Computed values

Calculations on Cd<sub>2</sub>Si<sub>2</sub>PAs<sub>3</sub> (space group C2) with evGW@r2SCAN yield a computed band-gap energy of 1.8 eV.

Calculations on a (001) slab of Mg<sub>3</sub>PdIn (~9 Å thick, indexed on the ordered crystal's axes, outermost In replaced by Tl) with WC yield a computed band-gap energy of 0.0 eV.